Task: estimate the rVV10 result for neutral interstitial I in CaTlTeI (R3m, No. 160) (supercell size: 28 atoms, reference: pure elements).
Answer: defect formation enthalpy ΔH_f 0.60 eV

Task: estimate the r2SCAN+rVV10 result for a neutral N vacancy (site 2 of 3) in Sc2C3N6 (C2/m) (33-atom cell, from the pure elements).
Answer: defect formation enthalpy ΔH_f 3.10 eV

Task: estimate the GGA-PBEsol result for a neutral interstitial B atom in HfRhAs (Pnma, No. 62) (supercell size: 24 atoms, reference: pure elements).
Answer: defect formation enthalpy ΔH_f 2.64 eV

Q: What does DFT-LDA give for a neutral Pt vacancy defect (site 3 of 5) in TiPt₁₂In₃ (P4/mmm, No. 123) (supercell size: 32 atoms, reference: pure elements) (remark: doubtful: it includes the strain energy of another functional's geometry)?
A: The defect formation enthalpy ΔH_f is 1.77 eV.

Task: estimate the HSE06 hybrid DFT result for a neutral P vacancy (site 1 of 2) in In3P2As (P63mc) (36-atom cell, from the pure elements) (remark: doubtful: it includes the strain energy of another functional's geometry).
Answer: defect formation enthalpy ΔH_f 3.08 eV

Task: estimate the r2SCAN+SOC result for a neutral C interstitial in W4Ir5Zn (P4/mmm) (40-atom cell, from the pure elements) (remark: doubtful: it includes the strain energy of another functional's geometry).
Answer: defect formation enthalpy ΔH_f 1.12 eV

Q: What does PET-MAD-S 1.6 (machine-learned potential) give for a neutral Ga vacancy (site 3 of 5) in InGa5P4As2 (Pm) (24-atom cell, from the pure elements)?
A: The defect formation enthalpy ΔH_f is 2.98 eV.

Q: What does HSE06 hybrid DFT give for a neutral Se vacancy defect (site 3 of 4) in Pb₅Sn₂Se₇ (Immm, No. 71) (supercell size: 28 atoms, reference: pure elements) (remark: doubtful: it includes the strain energy of another functional's geometry)?
A: The defect formation enthalpy ΔH_f is 2.38 eV.

Q: What does HSE06 hybrid DFT give for a neutral La vacancy (next to 3 Sb and 3 Te) in La8SnSb3Te4 (R-3m) (32-atom cell, from the pure elements) (remark: doubtful: it includes the strain energy of another functional's geometry)?
A: The defect formation enthalpy ΔH_f is 3.16 eV.

Q: What does LAK give for a neutral Pt vacancy (site 1 of 3) in La2Pt4Al3Sn (P-4m2) (30-atom cell, from the pure elements) (remark: doubtful: it includes the strain energy of another functional's geometry)?
A: The defect formation enthalpy ΔH_f is 2.24 eV.

Q: What does r2SCAN+D3(BJ) give for a neutral Se vacancy defect (site 4 of 5) in Hf₂SnSe₅Te (Cm, No. 8) (supercell size: 27 atoms, reference: pure elements)?
A: The defect formation enthalpy ΔH_f is 1.84 eV.

Q: What does r2SCAN meta-GGA give for a neutral Bi-on-Sc antisite (next to 2 Bi, 1 Se and 3 Te) in Sc₄BiTe₂Se (P2/m, No. 10) (supercell size: 32 atoms, reference: pure elements)?
A: The defect formation enthalpy ΔH_f is 3.44 eV.

Task: estimate the PET-OMat-S (machine-learned potential) result for a neutral N vacancy defect (site 1 of 2) in Zr₅C₂N₃ (I4/mmm, No. 139) (supercell size: 50 atoms, reference: pure elements).
Answer: defect formation enthalpy ΔH_f 3.46 eV

Task: estimate the AM05 result for a neutral In-on-As antisite (site 2 of 4) in In2AlPAs2 (P3m1) (48-atom cell, from the pure elements) (remark: doubtful: it includes the strain energy of another functional's geometry).
Answer: defect formation enthalpy ΔH_f 2.57 eV

Task: estimate the DFT-LDA result for a neutral Ge interstitial in Ge5Si3C6 (P1) (28-atom cell, from the pure elements) (remark: doubtful: it includes the strain energy of another functional's geometry).
Answer: defect formation enthalpy ΔH_f 3.79 eV

Q: What does HSE06 hybrid DFT give for a neutral interstitial H atom in HgCr₂O₄ (I4₁/amd, No. 141) (supercell size: 28 atoms, reference: pure elements) (remark: doubtful: it includes the strain energy of another functional's geometry)?
A: The defect formation enthalpy ΔH_f is 1.74 eV.

Q: What does SevenNet-l3i5 (machine-learned potential) give for a neutral N vacancy (next to 6 Ti) in CrTi2NbN4 (R3m) (32-atom cell, from the pure elements)?
A: The defect formation enthalpy ΔH_f is 2.39 eV.

Q: What does GGA-PBEsol give for a neutral As-on-Al antisite (next to 4 As) in In₅Al₂As₆Sb (Cm, No. 8) (supercell size: 28 atoms, reference: pure elements) (remark: doubtful: it relaxed to a cell whose proportions differ from the given one's by over 8%)?
A: The defect formation enthalpy ΔH_f is 1.99 eV.

Task: estimate the PET-MAD-S 1.6+D3(BJ) (machine-learned potential) result for a neutral In vacancy (site 3 of 4) in In2TeSe (P3m1) (32-atom cell, from the pure elements).
Answer: defect formation enthalpy ΔH_f 2.22 eV

Task: estimate the r2SCAN meta-GGA result for a neutral Pt vacancy (site 3 of 4) in Hf2Pt9Bi (P4/mmm) (24-atom cell, from the pure elements).
Answer: defect formation enthalpy ΔH_f 1.97 eV

Task: estimate the DFT-LDA result for a neutral Co vacancy defect in FeCo₂S₄ (I4₁/amd, No. 141) (supercell size: 28 atoms, reference: pure elements) (remark: doubtful: it includes the strain energy of another functional's geometry).
Answer: defect formation enthalpy ΔH_f 1.90 eV

Task: estimate the SevenNet-0 (machine-learned potential) result for a neutral As vacancy in Nb4AlC2As (P-6m2) (32-atom cell, from the pure elements).
Answer: defect formation enthalpy ΔH_f 1.24 eV

Task: estimate the MACE-MPA-0 (machine-learned potential) result for a neutral W-on-Pt antisite in W₂CoPt (I4/mmm, No. 139) (supercell size: 36 atoms, reference: pure elements).
Answer: defect formation enthalpy ΔH_f 1.38 eV

Task: estimate the SevenNet-0 (machine-learned potential) result for a neutral Zn vacancy defect in BaCaZnS₃ (Cmcm, No. 63) (supercell size: 36 atoms, reference: pure elements).
Answer: defect formation enthalpy ΔH_f 2.58 eV